PdAg2Zn6 [P-62m] by r²SCAN → absorption of a small sphere in water (400 to 700 nm) 16 μm²/μm³, absorption of a small sphere in water (700 to 1350 nm) 2.4 μm²/μm³
Sr-Ni-Ga compound SrNi₆Ga₄ [P6̄m2, hexagonal] by r²SCAN → energy of formation -0.31 eV per atom
Na2Cu(SO4)2·6H2O [P21/c] by HSE06 → sizes of the largest moments within atomic spheres (Cu) 0.80 μB
Ba-Pd-Au-Zn compound Ba₈PdAu₂Zn [P2/m, monoclinic] by r²SCAN → sizes of spin moments (with spin-orbit coupling, Zn) 0.21 μB
LuGaF₆ (lutetium gallium fluoride) [Fm3̄m, cubic] by r²SCAN → energy of formation -3.62 eV per atom
L21 TmPd₂In by r²SCAN → mean Bader charge (Tm) 1.66 e, mean Bader charge (Pd) -0.96 e, mean Bader charge (In) 0.26 e
Rb2CuAuF8 [Immm] by r2SCAN shifted to the HSE06 gap → refractive index at 589 nm (along a) 1.47, refractive index at 589 nm (along b) 1.72, refractive index at 589 nm (along c) 1.75
La3Pd3Ge8 [C2/m] by r²SCAN → plasma frequency 3.12 eV, rms Fermi velocity 4.72 ×10⁵ m/s, resistivity times mean free path 25.6 ×10⁻¹⁶ Ω m², lowest plasma frequency 2.50 eV, highest plasma frequency 3.75 eV, resistivity times mean free path along best axis 19.1 ×10⁻¹⁶ Ω m²
Mg₂SnN (magnesium tin nitride) [P6₃/mmc, hexagonal] by r²SCAN → field gradient Vzz (Mg) 1.61 ×10²¹ V/m², field gradient's asymmetry (Mg) 0.00, quadrupole coupling size (Mg) 7.73 MHz, highest NQR line (Mg) 2.32 MHz, field gradient Vzz (Sn) -24.5 ×10²¹ V/m², field gradient's asymmetry (Sn) 0.00
Hf₂Fe₅SiB₂ [P4/mbm, tetragonal] by r²SCAN → site moments (Hf) -0.08 μB, site moments (B) -0.05 μB
LaMn4Am3O12 [Pm] by r2SCAN+U → energy of formation -2.78 eV per atom
Au-In-Bi compound Au₄InBi [F4̄3m, cubic] by r²SCAN → reflectance (450 nm) 67 %, reflectance (550 nm) 49 %, reflectance (633 nm) 44 %, reflectance (650 nm) 45 %
CaIrAs (calcium iridium arsenide) [I4₁md, tetragonal] by r²SCAN → states at the Fermi level 0.44 per eV per atom
Sc3ZrB8 [P6/mmm] by r²SCAN → nearest neighbours (B–B) 1.82 Å, nearest neighbours (Sc–B) 2.53 Å, nearest neighbours (Zr–B) 2.55 Å
Ni₅CuGe₂ (nickel copper germanide) [Pbam, orthorhombic] by r²SCAN → permittivity at 633 nm (ε1) -12, permittivity at 633 nm (ε2) 22
CePd₂Si₂ (cerium palladium silicide) [I4/mmm, tetragonal] by r²SCAN → net moment 0.00 μB per atom
LaMnFeGe₂ (lanthanum manganese iron germanide) [I4̄m2, tetragonal] by r²SCAN → log moment slope with log volume 0.69, hydrostatic bulk modulus 86.0 GPa
CsRbNpCl₆ (cesium rubidium neptunium chloride) [P3̄1c, trigonal] by r2SCAN+U → volume 37.6 Å³ per atom
ZrNb2B6 [P6/mmm] by r²SCAN → colour CIELAB (L*) 80, colour CIELAB (a*) 3, colour CIELAB (b*) 15, colour CIELAB (C*) 16
Zr-Ni-Pt compound Zr₄NiPt [I422, tetragonal] by r²SCAN → mean Bader basin volume (Zr) 18.4 Å³, mean Bader basin volume (Ni) 17.9 Å³, mean Bader basin volume (Pt) 24.7 Å³
LuFe₄Cm₃O₁₂ [Pm, monoclinic] by r2SCAN+U → field gradient Vzz (Lu) -17.5 ×10²¹ V/m², field gradient's asymmetry (Lu) 0.56, quadrupole coupling size (Lu) 1473 MHz, highest NQR line (Lu) 305 MHz
Ta-Co-Zn compound TaCo₂Zn [Fm3̄m, cubic] by r²SCAN → interband ε2 (3 eV) 22, interband ε2 (5 eV) 8.6
2H-CuInO₂ by r²SCAN → elastic constant (C11) 190 GPa, elastic constant (C12) 81.0 GPa, elastic constant (C13) 110 GPa, elastic constant (C33) 349 GPa, elastic constant (C44) 19.0 GPa
Hf-Pt-Ga compound Hf₂PtGa₂ [P4/mbm, tetragonal] by r²SCAN → mean Bader basin volume (Hf) 14.9 Å³, mean Bader basin volume (Pt) 24.6 Å³, mean Bader basin volume (Ga) 16.2 Å³
Sc-Co-Ir-Cu compound Sc₄Co₂IrCu [R3̄m, rhombohedral] by r²SCAN → plasma frequency 3.21 eV, rms Fermi velocity 3.19 ×10⁵ m/s, resistivity times mean free path 17.1 ×10⁻¹⁶ Ω m², lowest plasma frequency 3.19 eV, highest plasma frequency 3.24 eV, resistivity times mean free path along best axis 16.7 ×10⁻¹⁶ Ω m²
Na₆Hf₂O₇ (sodium hafnium oxide) [P1̄, triclinic] by r²SCAN → r2SCAN gap without the coupling 3.45 eV
Nb-W-Mo compound NbW₂Mo₃ [Imma, orthorhombic] by r²SCAN → interband ε2 (3 eV) 21, interband ε2 (5 eV) 23
PaPd6Cu [P4/mmm] by r²SCAN → unscreened plasma energy of free electrons 3.48 eV, least unscreened plasma energy over polarisations 3.31 eV, lowest plasmon 10.71 eV, sunlight absorbed by an opaque piece 46 %, daylight through a 10 nm film 22 %, width of hyperbolic range 0.00 eV
CeRuH₅ (cerium ruthenium hydride) [Immm, orthorhombic] by HSE06 → sizes of the largest moments within atomic spheres (Ce) 0.95 μB
Ba-Y-Pd-Sn compound Ba₂YPd₄Sn₃ [P4̄m2, tetragonal] by r²SCAN → resistivity times mean free path along worst axis 82.5 ×10⁻¹⁶ Ω m²
K₃Sb₂(NO₃)₂F₇ [C2/m, monoclinic] by r²SCAN → theoretical band gap 3.63 eV
Sc-Ni compound ScNi [Cmcm, orthorhombic] by r²SCAN (remark: metallic, and in good metals electrons carry most of the heat) → bulk over shear modulus 3.37, longitudinal sound speed 5.17 km/s, transverse sound speed 2.39 km/s, mean sound speed 2.69 km/s, Debye temperature 315 K, minimum lattice thermal conductivity 0.86 W/(m K)